Simulation summary

According to r2SCAN+rVV10, LaPtSr (Pmmn) has a shear modulus μ of 14 GPa and a Young's modulus of 36 GPa.